At the DFT (PBEsol) level, the band of the bend of CH bonded to two C and Hf (the 2nd highest in wavenumber of 6 such; one mode per cell) at the reacting site after the step O-H* + O-Hf(C5H5)(NMe2)2* → (O)2Hf(C5H5)(NMe2)* + HNMe2 (earlier: HfCp(NMe2)3 binds at O-H and loses NMe2 as HNMe2) on OH-terminated amorphous SiO₂ (4.1 OH nm⁻²) (A_cell = 1.5 nm²) (remark: not checked against measurements; one small patch, and a learned potential made the glass; the product may have lower forms; rough, from few k-points) shows an IR intensity per cell summed over both in-plane directions of 0.0 km/mol. At the DFT (PBEsol) level, the band of the scissor of SiH2 bonded to two Si (2 modes per cell) at the reacting site before the step H* + H* → H2(g) (with one atom from each of two neighbouring top atoms that aren't dimerised (SiH-H and SiH-H); each site atom also has an outer H) on hydrogen-covered 2×1 silicon (001) surface (A_cell = 2.4 nm²) (remark: not checked against measurements) shows an IR intensity per cell with the field normal to the surface of 20 km/mol.